Relaxed structures from a DFT study of MoO2I2 adsorbed on Mo(110) precovered with 14.3 Zn per nm²

They can include metastable forms and reference structures, such as a clean host or a free molecule. Learned potentials proposed many of the starting structures, and made any amorphous part.

A slab (I2Mo65O2Zn16, net moment 0.8 μB), relaxed in rev-vdW-DF2 with the first 32 atoms held:
85
Lattice="10.9074 0 0 -3.6358 10.2836 0 0 0 27.5" pbc="T T F"
Mo 0 0 6
Mo 2.727 0 6
Mo 5.454 0 6
Mo 8.181 0 6
Mo -0.909 2.571 6
Mo 1.818 2.571 6
Mo 4.545 2.571 6
Mo 7.272 2.571 6
Mo -1.818 5.142 6
Mo 0.909 5.142 6
Mo 3.636 5.142 6
Mo 6.363 5.142 6
Mo -2.727 7.713 6
Mo 0 7.713 6
Mo 2.727 7.713 6
Mo 5.454 7.713 6
Mo 0.909 1.285 8.226
Mo 3.636 1.285 8.226
Mo 6.363 1.285 8.226
Mo 9.089 1.285 8.226
Mo 0 3.856 8.226
Mo 2.727 3.856 8.226
Mo 5.454 3.856 8.226
Mo 8.181 3.856 8.226
Mo -0.909 6.427 8.226
Mo 1.818 6.427 8.226
Mo 4.545 6.427 8.226
Mo 7.272 6.427 8.226
Mo -1.818 8.998 8.226
Mo 0.909 8.998 8.226
Mo 3.636 8.998 8.226
Mo 6.363 8.998 8.226
Mo 8.18 -0.001 10.449
Mo 2.727 7.714 10.449
Mo -0.003 0.005 10.452
Mo 2.722 0.001 10.45
Mo 5.451 0.002 10.451
Mo 1.807 2.579 10.462
Mo 4.542 2.575 10.45
Mo 7.276 2.567 10.455
Mo 9.993 2.574 10.468
Mo -1.813 5.139 10.476
Mo 0.904 5.146 10.468
Mo 3.631 5.143 10.452
Mo 6.373 5.137 10.456
Mo -2.719 7.705 10.456
Mo 0.005 7.71 10.455
Mo 5.46 7.708 10.452
Mo 3.634 1.287 12.634
Mo 6.351 1.273 12.628
Mo 5.446 3.847 12.616
Mo 4.553 6.432 12.622
Mo -1.812 9.009 12.616
Mo 0.917 9.013 12.628
Mo 3.64 8.995 12.608
Mo 6.361 8.989 12.622
Mo 0.903 1.279 12.654
Mo 9.083 1.275 12.667
Mo -0.003 3.859 12.714
Mo 2.731 3.865 12.654
Mo 8.18 3.853 12.7
Mo -0.905 6.429 12.699
Mo 1.826 6.437 12.667
Mo 7.275 6.425 12.678
Zn 2.7 0.01 14.836
Zn 5.415 0.027 14.84
Zn 1.865 2.538 14.802
Zn 7.195 2.519 14.806
Zn 9.995 2.531 14.846
Zn 4.527 2.593 14.836
Zn 6.278 5.106 14.807
Zn 0.945 5.159 14.846
Zn 3.668 5.171 14.813
Zn 5.482 7.693 14.833
Zn -2.722 7.805 14.807
Zn 0.023 7.802 14.806
Zn 2.776 7.775 14.813
Zn 4.502 10.217 14.813
Zn 7.255 10.244 14.813
Zn 9.012 5.196 14.876
O 8.706 5.414 16.866
I 9.811 2.116 17.698
I 1.277 5.463 17.698
Mo -1.262 4.749 18.23
O -1.731 5.08 19.821

A slab (I2Mo65O2Zn16), relaxed in rev-vdW-DF2 with the first 32 atoms held:
85
Lattice="10.9074 0 0 -3.6358 10.2836 0 0 0 27.5" pbc="T T F"
Mo 0 0 6
Mo 2.727 0 6
Mo 5.454 0 6
Mo 8.181 0 6
Mo -0.909 2.571 6
Mo 1.818 2.571 6
Mo 4.545 2.571 6
Mo 7.272 2.571 6
Mo -1.818 5.142 6
Mo 0.909 5.142 6
Mo 3.636 5.142 6
Mo 6.363 5.142 6
Mo -2.727 7.713 6
Mo 0 7.713 6
Mo 2.727 7.713 6
Mo 5.454 7.713 6
Mo 0.909 1.285 8.226
Mo 3.636 1.285 8.226
Mo 6.363 1.285 8.226
Mo 9.089 1.285 8.226
Mo 0 3.856 8.226
Mo 2.727 3.856 8.226
Mo 5.454 3.856 8.226
Mo 8.181 3.856 8.226
Mo -0.909 6.427 8.226
Mo 1.818 6.427 8.226
Mo 4.545 6.427 8.226
Mo 7.272 6.427 8.226
Mo -1.818 8.998 8.226
Mo 0.909 8.998 8.226
Mo 3.636 8.998 8.226
Mo 6.363 8.998 8.226
Mo 8.177 0.004 10.447
Mo -2.724 7.715 10.448
Mo 5.461 7.71 10.447
Mo 7.263 10.282 10.439
Mo 2.725 0.001 10.453
Mo 1.821 2.574 10.46
Mo 4.543 2.571 10.461
Mo 7.263 2.575 10.461
Mo 9.998 2.57 10.454
Mo -1.821 5.147 10.453
Mo 0.916 5.137 10.459
Mo 3.639 5.135 10.475
Mo 6.361 5.145 10.464
Mo 0.008 7.708 10.458
Mo 2.732 7.711 10.454
Mo 1.814 10.282 10.454
Mo 0.921 1.293 12.647
Mo -0.013 3.849 12.631
Mo -0.91 6.421 12.65
Mo -1.823 8.998 12.6
Mo 0.913 8.992 12.649
Mo 3.643 9.007 12.598
Mo 6.368 9.007 12.611
Mo 3.625 1.275 12.662
Mo 6.361 1.286 12.651
Mo 9.088 1.291 12.654
Mo 2.726 3.859 12.691
Mo 5.448 3.855 12.708
Mo 8.178 3.862 12.654
Mo 1.82 6.412 12.683
Mo 4.535 6.435 12.674
Mo 7.274 6.428 12.663
Zn -0.829 2.506 14.795
Zn 7.306 2.458 14.835
Zn 4.513 2.554 14.842
Zn 6.411 5.155 14.827
Zn 0.063 7.639 14.828
Zn 5.512 7.744 14.811
Zn -2.674 7.755 14.8
Zn 2.768 7.807 14.791
Zn -0.9 10.172 14.788
Zn 4.574 10.218 14.825
Zn -3.622 10.257 14.82
Zn 1.85 10.271 14.812
Zn 1.763 2.469 14.895
Zn 0.908 5.026 14.876
Zn -1.738 5.19 14.85
Zn 3.705 5.283 14.895
O 3.243 5.399 16.861
Mo 2.124 4.008 17.07
I 7.735 4.162 17.11
I 3.901 1.959 17.559
O 0.782 4.057 18.112

A slab (I2Mo65O2Zn16, net moment 0.8 μB), relaxed in rev-vdW-DF2 with the first 32 atoms held:
85
Lattice="10.9074 0 0 -3.6358 10.2836 0 0 0 27.5" pbc="T T F"
Mo 0 0 6
Mo 2.727 0 6
Mo 5.454 0 6
Mo 8.181 0 6
Mo -0.909 2.571 6
Mo 1.818 2.571 6
Mo 4.545 2.571 6
Mo 7.272 2.571 6
Mo -1.818 5.142 6
Mo 0.909 5.142 6
Mo 3.636 5.142 6
Mo 6.363 5.142 6
Mo -2.727 7.713 6
Mo 0 7.713 6
Mo 2.727 7.713 6
Mo 5.454 7.713 6
Mo 0.909 1.285 8.226
Mo 3.636 1.285 8.226
Mo 6.363 1.285 8.226
Mo 9.089 1.285 8.226
Mo 0 3.856 8.226
Mo 2.727 3.856 8.226
Mo 5.454 3.856 8.226
Mo 8.181 3.856 8.226
Mo -0.909 6.427 8.226
Mo 1.818 6.427 8.226
Mo 4.545 6.427 8.226
Mo 7.272 6.427 8.226
Mo -1.818 8.998 8.226
Mo 0.909 8.998 8.226
Mo 3.636 8.998 8.226
Mo 6.363 8.998 8.226
Mo 2.728 0.002 10.449
Mo 4.543 2.57 10.45
Mo 4.551 10.28 10.45
Mo 5.455 -0.001 10.452
Mo 1.813 2.575 10.453
Mo 7.267 2.575 10.455
Mo 9.99 2.577 10.455
Mo 0.9 5.147 10.453
Mo 3.642 5.141 10.455
Mo 6.367 5.137 10.471
Mo 9.083 5.146 10.475
Mo -2.723 7.711 10.467
Mo -0.006 7.716 10.454
Mo 2.732 7.709 10.45
Mo 5.465 7.704 10.465
Mo -3.634 10.279 10.451
Mo 0.91 1.298 12.621
Mo 3.634 1.287 12.615
Mo 6.351 1.266 12.618
Mo 9.085 1.274 12.62
Mo 2.717 3.852 12.623
Mo 1.827 6.437 12.616
Mo 0.922 9.011 12.628
Mo 3.636 8.997 12.629
Mo 5.449 3.849 12.679
Mo -0.002 3.858 12.67
Mo 8.172 3.851 12.697
Mo -0.904 6.439 12.686
Mo 4.543 6.416 12.664
Mo 7.272 6.422 12.723
Mo -1.81 9.012 12.662
Mo 6.372 9.003 12.658
Zn 0.011 0.057 14.81
Zn 2.759 0.062 14.819
Zn 4.492 2.519 14.823
Zn 7.228 2.466 14.798
Zn 9.976 2.501 14.806
Zn 1.785 2.592 14.832
Zn -1.74 5.118 14.826
Zn 3.582 5.118 14.814
Zn 0.973 5.184 14.81
Zn 2.736 7.7 14.834
Zn -2.699 7.762 14.848
Zn 0.071 7.77 14.817
Zn 5.392 7.76 14.788
Zn 1.846 10.267 14.839
Zn 4.559 10.277 14.834
Zn 6.317 5.097 14.894
O 6.214 5.136 16.909
I -1.214 4.465 17.624
I -2.779 8.136 17.694
Mo 7.327 5.61 18.217
O 6.871 5.392 19.831

A slab (I2Mo65O2Zn16), relaxed in rev-vdW-DF2 with the first 32 atoms held:
85
Lattice="10.9074 0 0 -3.6358 10.2836 0 0 0 27.5" pbc="T T F"
Mo 0 0 6
Mo 2.727 0 6
Mo 5.454 0 6
Mo 8.181 0 6
Mo -0.909 2.571 6
Mo 1.818 2.571 6
Mo 4.545 2.571 6
Mo 7.272 2.571 6
Mo -1.818 5.142 6
Mo 0.909 5.142 6
Mo 3.636 5.142 6
Mo 6.363 5.142 6
Mo -2.727 7.713 6
Mo 0 7.713 6
Mo 2.727 7.713 6
Mo 5.454 7.713 6
Mo 0.909 1.285 8.226
Mo 3.636 1.285 8.226
Mo 6.363 1.285 8.226
Mo 9.089 1.285 8.226
Mo 0 3.856 8.226
Mo 2.727 3.856 8.226
Mo 5.454 3.856 8.226
Mo 8.181 3.856 8.226
Mo -0.909 6.427 8.226
Mo 1.818 6.427 8.226
Mo 4.545 6.427 8.226
Mo 7.272 6.427 8.226
Mo -1.818 8.998 8.226
Mo 0.909 8.998 8.226
Mo 3.636 8.998 8.226
Mo 6.363 8.998 8.226
Mo 3.633 5.144 10.448
Mo 6.366 5.145 10.444
Mo 5.451 7.717 10.448
Mo 8.181 7.708 10.446
Mo 5.449 0.006 10.47
Mo 8.171 0.005 10.46
Mo -0.903 2.568 10.457
Mo 1.825 2.562 10.463
Mo 4.546 2.571 10.463
Mo 7.27 2.575 10.452
Mo -1.816 5.135 10.451
Mo 0.912 5.141 10.461
Mo -0.001 7.713 10.46
Mo 2.72 7.716 10.459
Mo -3.63 10.279 10.451
Mo -0.905 10.28 10.462
Mo 9.093 1.286 12.621
Mo -0.007 3.843 12.64
Mo 5.453 3.868 12.649
Mo 8.179 3.856 12.618
Mo 4.559 6.446 12.596
Mo 7.265 6.418 12.617
Mo 6.361 8.995 12.629
Mo 0.917 1.28 12.673
Mo 3.636 1.286 12.693
Mo 6.349 1.288 12.695
Mo 2.731 3.855 12.671
Mo -0.911 6.425 12.66
Mo 1.819 6.43 12.661
Mo -1.814 8.982 12.652
Mo 0.904 9 12.688
Mo 3.641 9.008 12.658
Zn 1.788 2.531 14.845
Zn 9.998 2.53 14.838
Zn 7.353 2.584 14.83
Zn 4.623 2.675 14.842
Zn 0.947 5.07 14.799
Zn 9.104 5.079 14.819
Zn 3.687 5.222 14.784
Zn 6.401 5.152 14.825
Zn 2.827 7.682 14.802
Zn 5.467 7.697 14.834
Zn 8.131 7.669 14.793
Zn 7.276 10.241 14.837
Zn 4.632 10.276 14.82
Zn 5.52 0.024 14.883
Zn 0.01 7.583 14.851
Zn -0.967 10.207 14.869
O -0.078 7.951 16.873
O 1.795 10.114 16.977
I 3.265 2.452 17.261
Mo 0.122 9.653 17.252
I -0.933 9.849 19.664

A slab (I2Mo65O2Zn16, net moment 0.8 μB), relaxed in rev-vdW-DF2 with the first 32 atoms held:
85
Lattice="10.9074 0 0 -3.6358 10.2836 0 0 0 27.5" pbc="T T F"
Mo 0 0 6
Mo 2.727 0 6
Mo 5.454 0 6
Mo 8.181 0 6
Mo -0.909 2.571 6
Mo 1.818 2.571 6
Mo 4.545 2.571 6
Mo 7.272 2.571 6
Mo -1.818 5.142 6
Mo 0.909 5.142 6
Mo 3.636 5.142 6
Mo 6.363 5.142 6
Mo -2.727 7.713 6
Mo 0 7.713 6
Mo 2.727 7.713 6
Mo 5.454 7.713 6
Mo 0.909 1.285 8.226
Mo 3.636 1.285 8.226
Mo 6.363 1.285 8.226
Mo 9.089 1.285 8.226
Mo 0 3.856 8.226
Mo 2.727 3.856 8.226
Mo 5.454 3.856 8.226
Mo 8.181 3.856 8.226
Mo -0.909 6.427 8.226
Mo 1.818 6.427 8.226
Mo 4.545 6.427 8.226
Mo 7.272 6.427 8.226
Mo -1.818 8.998 8.226
Mo 0.909 8.998 8.226
Mo 3.636 8.998 8.226
Mo 6.363 8.998 8.226
Mo 1.824 2.568 10.45
Mo 7.272 2.573 10.449
Mo 9.088 5.141 10.45
Mo 8.175 0.003 10.454
Mo -0.908 2.57 10.452
Mo 4.547 2.566 10.451
Mo 0.904 5.146 10.455
Mo 3.628 5.148 10.455
Mo 6.357 5.146 10.453
Mo -2.721 7.712 10.454
Mo 0.004 7.708 10.471
Mo 2.721 7.716 10.475
Mo 5.445 7.718 10.453
Mo -3.631 10.28 10.451
Mo -0.897 10.274 10.465
Mo 1.822 10.282 10.467
Mo 0.909 1.284 12.629
Mo 9.102 1.298 12.629
Mo -0.012 3.837 12.618
Mo 2.722 3.845 12.62
Mo 5.455 3.869 12.621
Mo 8.178 3.858 12.615
Mo 7.262 6.423 12.623
Mo 6.371 9.008 12.616
Mo 3.645 1.29 12.658
Mo 6.371 1.299 12.662
Mo -0.914 6.42 12.679
Mo 1.809 6.422 12.697
Mo 4.543 6.429 12.67
Mo -1.82 8.987 12.664
Mo 0.909 8.993 12.723
Mo 3.64 9.01 12.687
Zn 2.666 0.046 14.789
Zn 5.483 0.047 14.848
Zn 8.253 0.056 14.817
Zn -0.879 2.552 14.84
Zn 1.835 2.562 14.835
Zn 4.559 2.626 14.81
Zn 7.306 2.631 14.819
Zn 0.867 5.035 14.798
Zn 3.615 5.07 14.806
Zn 9.039 5.088 14.823
Zn 6.332 5.161 14.832
Zn 2.807 7.688 14.826
Zn 8.129 7.687 14.813
Zn 5.52 7.753 14.81
Zn -3.626 10.269 14.833
Zn -0.044 7.666 14.894
O -0.148 7.698 16.909
I 3.333 7.034 17.623
I 5.396 0.419 17.694
Mo 0.964 8.175 18.217
O 0.508 7.954 19.831

A slab (I2Mo65O2Zn16), relaxed in rev-vdW-DF2 with the first 32 atoms held:
85
Lattice="10.9074 0 0 -3.6358 10.2836 0 0 0 27.5" pbc="T T F"
Mo 0 0 6
Mo 2.727 0 6
Mo 5.454 0 6
Mo 8.181 0 6
Mo -0.909 2.571 6
Mo 1.818 2.571 6
Mo 4.545 2.571 6
Mo 7.272 2.571 6
Mo -1.818 5.142 6
Mo 0.909 5.142 6
Mo 3.636 5.142 6
Mo 6.363 5.142 6
Mo -2.727 7.713 6
Mo 0 7.713 6
Mo 2.727 7.713 6
Mo 5.454 7.713 6
Mo 0.909 1.285 8.226
Mo 3.636 1.285 8.226
Mo 6.363 1.285 8.226
Mo 9.089 1.285 8.226
Mo 0 3.856 8.226
Mo 2.727 3.856 8.226
Mo 5.454 3.856 8.226
Mo 8.181 3.856 8.226
Mo -0.909 6.427 8.226
Mo 1.818 6.427 8.226
Mo 4.545 6.427 8.226
Mo 7.272 6.427 8.226
Mo -1.818 8.998 8.226
Mo 0.909 8.998 8.226
Mo 3.636 8.998 8.226
Mo 6.363 8.998 8.226
Mo -1.815 5.146 10.45
Mo 0.906 5.143 10.449
Mo -0.003 7.708 10.45
Mo 2.729 0 10.467
Mo 5.457 -0.001 10.462
Mo 8.179 0 10.452
Mo 10.905 0.001 10.456
Mo -0.907 2.573 10.458
Mo 1.82 2.569 10.45
Mo 4.546 2.57 10.455
Mo 7.273 2.568 10.462
Mo 3.638 5.14 10.45
Mo 6.364 5.14 10.467
Mo 2.726 7.71 10.458
Mo 5.452 7.714 10.456
Mo 8.177 7.716 10.454
Mo 9.104 1.31 12.64
Mo 2.724 3.858 12.58
Mo -0.902 6.422 12.609
Mo 7.28 6.433 12.629
Mo -1.82 8.989 12.629
Mo 3.617 8.976 12.64
Mo 0.905 1.283 12.681
Mo 3.636 1.286 12.657
Mo 6.359 1.287 12.661
Mo 8.184 3.839 12.686
Mo 0.005 3.857 12.65
Mo 5.453 3.857 12.657
Mo 1.819 6.422 12.651
Mo 4.546 6.431 12.681
Mo 0.927 9.001 12.687
Mo 6.361 9 12.681
Zn 8.093 0.064 14.709
Zn 2.634 0.021 14.797
Zn 1.843 2.647 14.798
Zn 4.447 2.638 14.804
Zn 3.574 5.091 14.797
Zn -1.843 5.218 14.819
Zn 0.866 5.172 14.835
Zn 6.314 5.223 14.797
Zn -2.728 7.714 14.838
Zn -0.081 7.711 14.819
Zn -0.861 2.64 14.854
Zn 7.224 2.703 14.89
Zn 2.676 7.642 14.856
Zn 5.476 7.767 14.874
Zn 7.23 10.246 14.874
Zn 1.678 10.281 14.895
Mo 7.058 0.799 16.937
O 5.42 0.123 16.965
O 7.14 2.569 16.963
I 10.07 1.093 17.347
I 4.133 8.125 17.34
